First-principles data

Within r2SCAN, Ba<sub>3</sub>Rh<sub>3</sub>Sn (Cmcm) is found to have a ΔH<sub>f</sub> of -0.41 eV atom⁻¹. Within r2SCAN, Mo<sub>2</sub>Ga<sub>4</sub>Al<sub>3</sub> (C2/m) is found to have a ΔH<sub>f</sub> of -0.17 eV atom⁻¹. Within r2SCAN+U, Zn2TaMoO6 (P21/m) is found to have a ΔH<sub>f</sub> of -2.23 eV atom⁻¹. Within r2SCAN, Ba<sub>3</sub>SrAg<sub>4</sub> (Pmm2) is found to have a ΔH<sub>f</sub> of -0.26 eV atom⁻¹. Within r2SCAN+rVV10, InW<sub>3</sub>Te<sub>3</sub> (P6<sub>3</sub>/m) is found to have a ΔH<sub>f</sub> of -0.08 eV atom⁻¹. Within r2SCAN, Ti2Cr4Si3C3 (C2/c) is found to have a ΔH<sub>f</sub> of -0.39 eV atom⁻¹. Within r2SCAN+rVV10, LaSbS<sub>2</sub>Br<sub>2</sub> (P2<sub>1</sub>/c) is found to have a ΔH<sub>f</sub> of -1.53 eV atom⁻¹. Within r2SCAN, YbAu<sub>3</sub>Ga<sub>7</sub> (R-3c) is found to have a ΔH<sub>f</sub> of -0.38 eV atom⁻¹.